DFT results

WNbO$_5$ (Amm2, orthorhombic) by DFT (PBE) => formation energy from the elements -2.3 eV per atom
Pt5Ge2Si3 (C2/m) by DFT-LDA (remark: doubtful: it includes the strain energy of another functional's geometry) => formation energy from the elements -0.4 eV per atom